Within r2SCAN, tungsten replacing aluminum in InAl₃As₄ (P4̄3m, No. 215) (chemically ordered alloy) is found to have a distance from the W atom to its nearest neighbour, As (charge +2) of 2.45 Å, a displacement of the W atom from the lattice site (charge +2) of 0.01 Å, a distance from the W atom to its nearest neighbour, As (charge +1) of 2.48 Å, a displacement of the W atom from the lattice site (charge +1) of 0.01 Å, a distance from the W atom to its nearest neighbour, As (charge 0) of 2.51 Å and a displacement of the W atom from the lattice site (charge 0) of 0.02 Å.